Simulation summary

formula & space group & case & method & remark & result \\
\hline
amorphous Ga-Zn-O with Ga:Zn = 1:2 & - & O atom (bonded to 1 Ga and 3 Zn; 2.92 Å from the defect) at interstitial H (charge -1; as a hydroxyl; nearest metals Zn at 2.3 Å, Zn at 2.4 Å, Ga at 2.6 Å, Ga at 2.6 Å and Ga at 2.9 Å) & DFT-r2SCAN & not checked against measurements; a learned potential made the glass; metals trap two of the electrons, and in HSE06 such forms are almost never as stable as charge +1; without the cell's charged background, about 0.2 eV higher per unit of positive charge; with the core hole its sign may differ & O 1s binding energy shift without final-state effects, relative to the O average in the defect-free film 0.17 eV; ΔE$_B$(O 1s, initial state) with respect to the same site in the defect-free cell -0.15 eV \\
reaction Ti(CH3CH(CH3)O)3(CH3C(CH3)O)* → Ti(CH3CH(CH3)O)3* + CH3C(CH3)O* on N/Ti-terminated TiN(100) & - & - & harmonic transition-state theory on optB88-vdW//rev-vdW-DF2 & the same calculation in rev-vdW-DF2 missed its lab check on barriers & log10(k$_1$/s⁻¹), forward step, T = 200 °C -1.2; log10(k$_1$/s⁻¹), forward step, T = 300 °C 1.9; log10(k$_1$/s⁻¹), forward step, T = 400 °C 4.0; log10 of the reverse rate constant in s⁻¹ at 300 °C, per site at unit coverages 9.8 \\
SiCl$_2$(a) → SiCl(a) + Cl(a) on Si-terminated C54-TiSi$_2$(111) with 17.6 atoms/nm² of predeposited Si & - & 1.36 nm² cell & harmonic transition-state theory on r²SCAN+rVV10//rev-vdW-DF2 & the same calculation in rev-vdW-DF2 missed its lab check on clean surfaces' barriers; the surface itself rearranges; the layer rearranges into a lower form than its reference; the layer has a lower arrangement that the search missed; the search may have missed a lower arrangement of the layer & log10(k$_1$/s⁻¹), forward step, T = 200 °C 3.6; log10(k$_1$/s⁻¹), forward step, T = 300 °C 5.2; log10(k$_1$/s⁻¹), forward step, T = 400 °C 6.4 \\
Ru (0001), bare & - & inhibitor layer of ethanethiol (bound by EtSH → C2H5S* + ½ H2), 1.57 nm² cell & rev-vdW-DF2//r²SCAN+rVV10 & r2SCAN+rVV10 missed its lab check on layers' densities and losses & differential reaction energy per molecule between coverages of 0 and 0.6 nm⁻² -2.50 eV; differential reaction energy per molecule between coverages of 0.6 and 1.3 nm⁻² -2.38 eV; differential reaction energy per molecule between coverages of 1.3 and 1.9 nm⁻² -2.31 eV; differential reaction energy per molecule between coverages of 1.9 and 2.5 nm⁻² -2.23 eV; differential reaction energy per molecule between coverages of 2.5 and 3.8 nm⁻² -2.16 eV; differential reaction energy per molecule between coverages of 3.8 and 4.4 nm⁻² -2.10 eV \\
rearranged form of fluorinated β-Ga2O3(010), with terminal F and bridging F, after replacing 2.9 O per nm² by 2 F each & - & reaction O(surface) + F2(g) → 2 F(surface) + 1/2 O2(g), 1.37 nm² cell & HSE06//r²SCAN+rVV10 & not checked against measurements; a rebuilt layer, which a real surface needn't reach & integral reaction energy at this coverage, averaged from zero coverage -4.04 eV \\
GaP & F-43m & slip by 1/2[1-10] on (110) & LDA on r²SCAN geometries & not checked against measurements & unstable stacking energy, atoms relaxed only perpendicular to the fault plane 1800 mJ/m² \\
homogeneous gas reaction TiF$_4$ + SiCl$_2$ → Ti(SiCl$_2$F)F$_3$ (bond insertion) & - & - & transition-state theory with Eckart tunneling on PW6B95-D3(BJ)//ωB97X-D3(BJ) & the same calculation in ωB97M-V missed its lab check on rates; a lower saddle may exist; may be far slower at low pressure & log10 of the high-pressure-limit rate constant (cm³ molecule⁻¹ s⁻¹) at 100 °C -14.3; log10 of the high-pressure-limit rate constant (cm³ molecule⁻¹ s⁻¹) at 200 °C -14.3; log10 of the high-pressure-limit rate constant (cm³ molecule⁻¹ s⁻¹) at 300 °C -14.2; log10 of the high-pressure-limit rate constant (cm³ molecule⁻¹ s⁻¹) at 400 °C -14.2 \\
(2×1)-reconstructed Si(100) surface with each dimer atom capped by one H & - & S atom (in F2S; bonded to 2 F, and to 2 Si of the surface) of reacted SF4 (split into F2S (on Si) and 2 × F (on Si)), coverage 0.85 per nm² & PBEsol ΔSCF on r²SCAN+rVV10 geometries & its lab check passed, but had no case like this; other products may be lower; less sure, as electrons probably drifted into a level that the hole pulls down & S 2p3/2 core-level binding energy (CLBE, from the surface's pre-adsorption vacuum level, aligned to one measured peak) 168.91 eV \\